Sn2Ge2Se5S3, sheet, +1.2% biaxial strain in its plane
functional: PBEsol
remark: doubtful
electron affinity: 5.71 eV

Bi2S3, sheet
functional: optB88-vdW
electron affinity: 5.50 eV